First-principles data

Crystal	System	Functional	Remark	Shift in adsorption energy vs. the clean surface (positive if weaker) [eV]
Ru(Me-amd)2(CO)2 adsorbed on Al-terminated RuAl(100) precovered with 14.9 Al per nm²	1.61 nm² cell, Me-amd: N,N'-dimethylacetamidinate	RPBE//rev-vdW-DF2	the same calculation in rev-vdW-DF2 missed its lab check on clean surfaces; the surface itself rearranges; the layer is metastable; it binds differently on the clean surface	0.20
atomic H adsorbed on Ir(111) precovered with 6.2 CN per nm²	1.61 nm² cell	RPBE//rev-vdW-DF2	the same calculation in rev-vdW-DF2 missed its lab check on clean surfaces; the search may have missed a lower arrangement of the layer; the clean surface's cell may differ in width	0.13
H2O coadsorbed with acac on Mo(110) (acac preadsorbed at 2.3 nm⁻²)	1.75 nm² cell, acac: acetylacetonate	rev-vdW-DF2	this method missed its lab check on clean surfaces; the layer has a lower arrangement that the search missed; the clean surface's cell may differ in width	-0.13
Rh(CH2CHCH2)2 adsorbed on Rh(111) with an N precoverage of 3.8 nm⁻²	1.57 nm² cell	r2SCAN+rVV10//rev-vdW-DF2	the same calculation in rev-vdW-DF2 missed its lab check on clean surfaces; the clean surface was searched harder than the layer; the slab's lower magnetic state isn't used; the clean surface's cell may differ in width	0.23
Si3H8 at the Si-terminated (111) surface of CoSi2 precovered by 0.7 iPr-dad per nm²	1.49 nm² cell, iPr-dad: 1,4-diisopropyl-1,4-diazabutadiene	rev-vdW-DF2	this method missed its lab check on clean surfaces; the clean surface's cell may differ in width	-0.17
adsorbed WF6 on tetragonal WSi2(112) (Si termination, 4.8 I/nm² preadsorbed)	1.24 nm² cell	optB88-vdW//rev-vdW-DF2	the same calculation in rev-vdW-DF2 missed its lab check on clean surfaces; it binds differently on the clean surface	0.79
SiH3N(CH3)2 adsorbate on the silicon-terminated (110) face of Mo3Si already covered by 8.9 additional silicon atoms per square nanometer	1.35 nm² cell	r2SCAN+rVV10//rev-vdW-DF2	the same calculation in rev-vdW-DF2 missed its lab check on clean surfaces; it binds differently on the clean surface	1.31
SiH3 adsorbed on Co/Si-terminated CoSi(100) precovered with 1.9 ethylcyclopentadienyl groups per square nanometre	1.56 nm² cell	rev-vdW-DF2	this method missed its lab check on clean surfaces; the clean surface's cell may differ in width	-0.11
RuCp2 adsorbed on Ru(10-15) precovered with 1.8 (Cp) per nm²	1.69 nm² cell	optB88-vdW//rev-vdW-DF2	the same calculation in rev-vdW-DF2 missed its lab check on clean surfaces; an adsorbate's ring lies on the surface, and has nearly left its metal; an adsorbed state may be short-lived; it binds differently on the clean surface	0.82
Al(CH3)2Cl adsorbed on Al/Ni-terminated NiAl(110) precovered with 3.0 (EtCp) per nm²	1.64 nm² cell	RPBE//rev-vdW-DF2	the same calculation in rev-vdW-DF2 missed its lab check on clean surfaces; it may split as it lands; the clean surface's cell may differ in width; it binds differently on the clean surface	0.56
Al(CH3)3 adsorbed on the Al-terminated Al3Ta(110) surface pre-covered by 5.7 I nm⁻²	1.4 nm² cell	r2SCAN+rVV10//rev-vdW-DF2	the same calculation in rev-vdW-DF2 missed its lab check on clean surfaces; the layer rearranges into a higher form than its reference, and a lower one may exist; it may split as it lands; an adsorbed state may be short-lived; it binds differently on the clean surface	0.61
adsorbed SiHCl2 on iPr-dad-precovered (0.6 nm⁻²) Ni/Si-terminated NiSi(111)	1.54 nm² cell, iPr-dad: 1,4-diisopropyl-1,4-diazabutadiene	r2SCAN+rVV10//rev-vdW-DF2	the same calculation in rev-vdW-DF2 missed its lab check on clean surfaces; the clean surface's cell may differ in width	-0.16
Al(N(CH3)2)3 adsorbed on Al-terminated θ-CuAl2(001) precovered with 2.2 hfac per nm²	1.83 nm² cell, hfac: hexafluoroacetylacetonate	rev-vdW-DF2	this method missed its lab check on clean surfaces; the surface itself rearranges; the layer rearranges into a higher form than its reference, and a lower one may exist; the layer has a lower arrangement that the search missed; the search may have missed a lower arrangement of the layer; it binds differently on the clean surface	1.36
SiH4 adsorbed on Si-terminated tetragonal MoSi2(112) precovered with 1.8 C6H6 per nm²	1.65 nm² cell	optB88-vdW//rev-vdW-DF2	the same calculation in rev-vdW-DF2 missed its lab check on clean surfaces; the clean surface's cell may differ in width	-0.11
SiH4 adsorbed on Si-terminated MnP-type RhSi(011) (axes b < a < c) precovered with 4.4 PF3 per nm²	1.58 nm² cell	optB88-vdW//rev-vdW-DF2	the same calculation in rev-vdW-DF2 missed its lab check on clean surfaces; an adsorbed state may be short-lived; it may split as it lands; it binds differently on the clean surface	0.02
SiH3N(CH3)2 on Si-terminated TaSi2(10-12) with 7.9 preadsorbed CH3O per nm²	1.53 nm² cell	rev-vdW-DF2	this method missed its lab check on clean surfaces; the surface itself rearranges; the layer rearranges into a lower form than its reference; an adsorbed state may be short-lived; it may split as it lands; the layer has a lower arrangement that the search missed; the search may have missed a lower arrangement of the layer; may include a further rebuilding of the surface; it binds differently on the clean surface	1.31
CH2 adsorbed on Si-terminated PtSi(011) (axes b < a < c) precovered with 3.8 CH3 per nm²	1.58 nm² cell	rev-vdW-DF2	this method missed its lab check on clean surfaces; an adsorbed state may be short-lived	-0.05